Computed values

SevenNet-0 (machine-learned potential) predicts that PbGeSi2O8 (space group C2/m) has a V/N of 9.9 Å3/atom.
PBEsol predicts that MgGaAlO4 (space group Imma) (-1.5% biaxial strain in the (001) plane) has a V/N of 9.9 Å3/atom.